DFT results

Calculations on the (211) twin boundary of NiSi with the MnP structure with r2SCAN yield a shortest Ni-Ni distance of 2.56 Å, a shortest Ni-Si distance of 2.23 Å and a shortest Si-Si distance of 2.41 Å. Calculations on the Σ5 (210)[001] symmetric tilt grain boundary in fluorite NiSi2 with r2SCAN (remark: a lower structure may exist) yield a shortest Ni-Ni distance of 2.43 Å, a shortest Ni-Si distance of 2.23 Å and a shortest Si-Si distance of 2.35 Å. Calculations on Ni5P4 (P6_3mc) with rev-vdW-DF2 yield a shortest Ni-Ni distance of 2.467 Å, a shortest Ni-P distance of 2.160 Å and a shortest P-P distance of 2.199 Å. Calculations on Ni on the Al site at the Σ3 (111)[1-10] symmetric tilt grain boundary of CsCl-type NiAl (3.52 solute atoms per nm²) with r2SCAN yield a shortest Ni-Ni distance of 2.34 Å, a shortest Ni-Al distance of 2.75 Å, a Bader charge of the Ni solute of -0.23 e and an expansion normal to the boundary, relative to the clean one of -0.03 Å. Calculations on β1-NiZn with rev-vdW-DF2 yield a shortest Ni-Ni distance of 2.693 Å, a shortest Ni-Zn distance of 2.510 Å and a shortest Zn-Zn distance of 2.693 Å.